Simulation summary

a Si vacancy near the interface of SiO2 on 4H-SiC(11-20) (2.3 Å into the 4H-SiC from interface 1, at a site bonded to 4 C) was studied in HSE06 hybrid DFT (remark: one site in one model; the defect moves or rebonds away from this site; its rebonding leaves an atom further out short of a bond; this method missed its lab check), where its (+2/+1) charge transition level above the VBM of 4H-SiC equals 1.10 eV, its +2/+1 charge-transition level with respect to the 4H-SiC CBM, positive below it equals 2.03 eV, its E$_{t}$ − E$_{v}$ (+2/+1), a-SiO$_{2}$ equals 3.50 eV and its (+2/+1) charge transition level below the CBM of amorphous SiO$_{2}$ equals 3.97 eV.